Computed values

LiAgTa2O6 in R32; SevenNet-l3i5 (machine-learned potential); formation energy per atom -2.3 eV/atom